orthorhombic W₂IrRh₃Al₂ (space group Cmmm) by optB88-vdW → DOS within ~0.4 eV of E_F 0.361 states/eV per atom